Calculated properties

bare TiN(100), reaction ZnEt2 → ZnEt* + Et* (ZnEt2 = diethylzinc) at a full inhibitor layer of aniline (bound by aniline → C6H6N* + ½ H2; 4.5 per nm²), less one molecule per cell,, 1.78 nm² cell
functional: rev-vdW-DF2//r2SCAN+rVV10
remark: not checked against measurements
transition-state energy relative to the separated reactants: -0.03 eV
transition-state energy difference between the inhibited and uninhibited surfaces (inhibited − uninhibited, each at its best site): -0.31 eV
ΔE_rxn (separated reactants → adsorbed products): -0.42 eV

NH2-covered SiO2(101) in the α-cristobalite phase with an areal density of 4.9 NH2/nm², MoOCl4 adsorbed, surface cell area 1.63 nm², p = 10 Pa
functional: transition-state theory on r2SCAN+rVV10
remark: not checked against measurements; the slab has a lower form; the surface is metastable, as it has a lower form
base-10 logarithm of the equilibrium fractional coverage of the intact adsorbate at 250 °C, without reactions: -2.3

clean Cu(111), reaction Mo(C6H6)2 → Mo(C6H6)* + C6H6*, surface cell area 0.88 nm², p = 10 Pa
functional: transition-state theory on r2SCAN+rVV10
remark: this method missed its lab check on sticking probabilities; a by-product's leaving isn't counted; a lower path may exist; a structure isn't fully relaxed; crowded by its periodic images; the product can fall back, so it assumes a further step that takes 1 s; with estimated vibrations
log10 of the net rate per site in s⁻¹ at 150 °C, for this reaction in the absence of competing ones: -3.2
log10 of the net rate per site in s⁻¹ at 250 °C, for this reaction in the absence of competing ones: -2.2
log10 of the net rate per site in s⁻¹ at 350 °C, for this reaction in the absence of competing ones: -2.5
log10 of the net rate per site in s⁻¹ at 450 °C, for this reaction in the absence of competing ones: -3.6

Si(100)-(2×1), with one NH2 and one H on each dimer, and every NH2 on the same side of the row, reaction Ru(dmbd)(CO)3 → Ru(dmbd)(CO)2* + CO (Ru(dmbd)(CO)3 = tricarbonyl(2,3-dimethylbutadiene)ruthenium), 1.18 nm² cell
functional: rev-vdW-DF2//r2SCAN+rVV10
remark: not checked against measurements
ΔE_rxn (separated reactants → adsorbed products): 0.61 eV
energy of the separated products relative to the separated reactants: 0.73 eV
desorption energy of the gaseous by-product: 0.12 eV

hexagonal La2O3(0001) surface with a hydroxyl density of 10.0 OH/nm², reaction Hf(NMe2)4 → Hf(NMe2)3* + NMe2* (Hf(NMe2)4 = tetrakis(dimethylamido)hafnium), 1.20 nm² of surface per supercell
functional: ωB97M-V//r2SCAN+rVV10
remark: r2SCAN+rVV10 missed its lab check on barriers; a lower path may exist; the slab has a lower form; the surface has many forms, and lower ones may exist
transition-state energy relative to the separated reactants: -0.69 eV

hydroxylated monoclinic ZrO2(-111) facet bearing 4.5 bridging OH groups per square nanometer, reaction O-H* + MoO2(acac)2 → O-MoO(OH)(acac)2* (MoO2(acac)2 = bis(acetylacetonato)dioxomolybdenum), surface cell area 1.33 nm², p = 10 Pa
functional: transition-state theory on rev-vdW-DF2//r2SCAN+rVV10
remark: this method missed its lab check on sticking probabilities; crowded by its periodic images; includes a rearrangement of the surface; other bonds change too; the product can fall back, so it assumes a further step that takes 1 s; with estimated vibrations
log10 of the net rate per site in s⁻¹ at 150 °C, for this reaction in the absence of competing ones: -1.9
log10 of the net rate per site in s⁻¹ at 250 °C, for this reaction in the absence of competing ones: -2.2
log10 of the net rate per site in s⁻¹ at 350 °C, for this reaction in the absence of competing ones: -4.7
log10 of the net rate per site in s⁻¹ at 450 °C, for this reaction in the absence of competing ones: -6.5

amorphous HfO2 with 6.7 OH/nm², reaction MoO2Cl2 → MoO2Cl* + Cl* at a full inhibitor layer of 3-hexyne (bound by hexyne + H* → C6H11*; 2.5 per nm²), less one molecule per cell,, 1.19 nm² of surface per supercell
functional: optB88-vdW//r2SCAN+rVV10
remark: not checked against measurements; in the adsorbed product the ligand only bridges to the surface; one patch of a glass that a learned potential made
ΔE_rxn (separated reactants → adsorbed products): -1.60 eV

Si0.5Ge0.5(100) whose mixed Si-Ge dimers bear OH on Si and H on Ge, on alternating sides of the row, reaction Ge-H* + Hf(NMe2)4 → Ge-Hf(NMe2)3* + HNMe2 (Hf(NMe2)4 = tetrakis(dimethylamido)hafnium), surface cell area 1.22 nm², p = 10 Pa
functional: transition-state theory on rev-vdW-DF2//r2SCAN+rVV10
remark: this method missed its lab check on sticking probabilities; one random arrangement of the alloy; with estimated vibrations
log10 of the first-order rate constant for reaction of the adsorbed species, in s⁻¹, at 250 °C: 8.8

clean NiAl(110), reaction Hf(OtBu)4 → C16H35HfO4* + H* (by C-H scission; Hf(OtBu)4 = tetrakis(tert-butoxo)hafnium), 0.92 nm² of surface per supercell
functional: rev-vdW-DF2//r2SCAN+rVV10
remark: not checked against measurements
ΔE_rxn (separated reactants → adsorbed products): -0.87 eV

bare RuO2(110), reaction Hf(NMe2)4 → Hf(NMe2)3* + NMe2* (Hf(NMe2)4 = tetrakis(dimethylamido)hafnium), 1.18 nm² cell, gas at 10 Pa
functional: transition-state theory on r2SCAN+rVV10
remark: this method missed its lab check on sticking probabilities; an upper limit; no saddle was found; r2SCAN+rVV10's magnetism here may be an artefact
log10 of the reactive uptake coefficient at 250 °C: 0.0

W(110)-(2×1)-O (0.5 ML, threefold hollow sites), reaction RuCp2 → C10H9Ru* + H* (by C-H scission, on the surface's metal atoms; RuCp2 = bis(cyclopentadienyl)ruthenium), surface cell area 1.13 nm², p = 10 Pa
functional: transition-state theory on rev-vdW-DF2//r2SCAN+rVV10
remark: this method missed its lab check on sticking probabilities
kB T² d ln k/dT for the reaction from the adsorbed state at 250 °C: 0.54 eV
log10 of the first-order rate constant for reaction of the adsorbed species, in s⁻¹, at 250 °C: 7.0
log10 of the reverse rate constant in s⁻¹ at 250 °C: 4.7
log10 of the reactive uptake coefficient at 250 °C: -4.2

clean Ru(0001), reaction C6H9* + H2O → BuCCH + OH* at a full inhibitor layer of 1-hexyne (bound by BuCCH → C6H9* + ½ H2; 6.3 per nm²), 1.57 nm² of surface per supercell
functional: rev-vdW-DF2//r2SCAN+rVV10
remark: r2SCAN+rVV10 missed its lab check on layers' densities and losses; a higher saddle may lie on the way; a lower path may exist
activation energy Ea referenced to the adsorbed state: 1.45 eV
transition-state energy relative to the separated reactants: 1.33 eV